compound; space group; theory; result
FeCo6Al3; No. 11; r²SCAN; net magnetic moment 1.10 μB/atom
BaRh; No. 63; r²SCAN; formation energy -0.22 eV/atom